First-principles data

Fe4NiPd3 (space group C2/m, no. 12), (010)-oriented surface, d_slab = 4.1 Å / HSE06 hybrid DFT / density of electronic states g(E) within roughly 0.2 eV on either side of the Fermi level: 0.213 states/eV per atom / spin polarization near EF: -4.39 % / largest local magnetic moment (spin contribution): 3.489 Bohr magnetons
Fe3LaTa2 (space group P4/mmm, no. 123), (110)-oriented surface, d_slab = 6.4 Å / optPBE-vdW / density of electronic states g(E) within roughly 0.2 eV on either side of the Fermi level: 1.250 states/eV per atom / spin polarization near EF: -45.20 % / largest local magnetic moment (spin contribution): 1.502 Bohr magnetons
BaAu2InBi (space group I-4m2), (100) surface, 7.0 Å film / DFT (PBEsol) / density of electronic states g(E) within roughly 0.2 eV on either side of the Fermi level: 0.531 states/eV per atom
In4La5Sr (space group P4/mmm, no. 123) / HSE06 hybrid DFT / density of electronic states g(E) within roughly 0.2 eV on either side of the Fermi level: 0.589 states/eV per atom